DFT results

Within r2SCAN+rVV10, C14H14Sn (P-1) is found to have an electron density-of-states effective mass of 6.2 m_e, an effective density of states for electrons at T = 300 K of 3.9e+20 per cm³, a CB1–CB2 separation of 0.03 eV, a hole effective mass m_p* of 3.4 m_e, a hole density-of-states effective mass of 3.2 m_e and an effective density of states for holes at T = 300 K of 1.4e+20 per cm³.